PBE0-D3(BJ) run on gas-phase reaction GeMe3(SiH3) → GeMe3 + SiH3 finished: length of the Ge-Si bond to the dissociating ligand before dissociation = 2.381 angstrom, total Wiberg-Mayer bond index to the leaving ligand = 0.95, relaxed force constant of the dissociating bond = 156 N/m, QTAIM charge of the leaving ligand in the reactant = 0.01 e, electronic bond dissociation energy without fragment relaxation = 312 kJ/mol